First-principles data

Q: What does r²SCAN with HSE06 band edges give for cobalt in an interstitial position in zircon-type hafnium orthosilicate (remark: a lower state may be missing; less sure for a partly filled d or f shell; the host's gap may be too narrow)?
A: The (-1/-3) transition level above the valence band is 6.36 eV and the (-1/-3) transition level below the conduction band is 0.88 eV.

Task: estimate the DD-RSH-CAM result for N on O's site in Dy2O3 [Ia-3] (remark: an unsure finite-size correction; the carriers may be the host's own; a charge may not be stable; the host's gap may be too wide; this method missed its lab check; 4f levels left out).
Answer: (+5/+4) transition level above the valence band 0.55 eV and (+5/+4) transition level below the conduction band 6.17 eV

Q: What does r²SCAN with HSE06 band edges + a polaron self-interaction correction give for a boron dopant on an indium site in ordered In0.125Al0.875N [Cm] (ordered alloy) (remark: the host's gap may be too narrow)?
A: The (+1/0) donor level above the valence band is 0.87 eV and the (+1/0) donor level below the conduction band is 3.66 eV.

Q: What does hybrid DFT (HSE06) give for a vacancy of Ga next to interstitial H in zinc-blende GaAs [F-43m] (net spin 2 μB at charge 0 and 1 μB at charge -1) (remark: the spin is unsure)?
A: The (0/-1) acceptor level above the valence band is 0.16 eV and the (0/-1) acceptor level below the conduction band is 1.20 eV.